Simulation summary

WO$_3$ [P2$_1$/c], Ce$_{W}$
functional: DD-RSH-CAM
remark: not checked against measurements
highest stable charge q: 2 e
lowest stable charge state: -2 e

YAG (Y$_3$Al$_5$O$_{12}$) [Ia$\bar{3}$d], Ba$_{Y}$
functional: r2SCAN with HSE06 band edges
remark: a further charge may be stable; this method missed its lab check
highest stable charge q: 0.00 e
lowest stable charge state: -1 e

cubic Sc$_2$O$_3$ [Ia$\bar{3}$], As$_{O}$
functional: r2SCAN with HSE06 band edges
remark: the carriers may be the host's own; a charge may not be stable; a further charge may be stable; this method missed its lab check
highest stable charge q: 7 e

MgAl$_2$O$_4$ spinel, Y$_{Al}$
functional: DD-RSH-CAM
remark: a further charge may be stable
highest stable charge q: 1 e
lowest stable charge state: -1 e

ordered Mg$_{0.5}$Zn$_{0.5}$O [Pmc2$_1$], Fe$_{Zn}$, ordered alloy
functional: r2SCAN with HSE06 band edges
remark: a further charge may be stable; this method missed its lab check
highest stable charge q: 1 e
lowest stable charge state: 0.00 e

ordered In$_{0.25}$Al$_{0.75}$As [P$\bar{4}$3m], Zn$_{i}$, ordered alloy
functional: DD-RSH-CAM
remark: a further charge may be stable; a lower state may be missing; this method missed its lab check
highest stable charge q: 2 e
lowest stable charge state: 0.00 e

Ga7AlAs8 [F-43m], Bi on Ga's site, an ordered alloy, on the 4a site with 4 As neighbours at a mean 2.46 Å
functional: DD-RSH-CAM
highest stable charge q: 2 e
lowest stable charge state: 0.00 e

MgZnSe2 [P-4m2], interstitial Ta, an ordered alloy
functional: r2SCAN+rVV10 with HSE06 band edges
remark: a lower state may be missing; a charge may not be stable
highest stable charge q: 4 e

ordered In$_{0.5}$Al$_{0.5}$P [P$\bar{4}$m2], Se$_{P}$
functional: HSE06
remark: a further charge may be stable; this method missed its lab check
highest stable charge q: 1 e
lowest stable charge state: 0.00 e

hexagonal La$_2$O$_3$, Ba$_{La}$
functional: r2SCAN with HSE06 band edges
remark: a further charge may be stable; this method missed its lab check
highest stable charge q: 1 e
lowest stable charge state: -1 e